First-principles data

Compound  Functional  Remark  ΔH_diss(298 K) of the bond [kJ mol⁻¹]
gas-phase reaction AlH2(iPr) → AlH2 + iPr  CCSD(T)//PBE0-D3(BJ)  not checked against measurements  299.2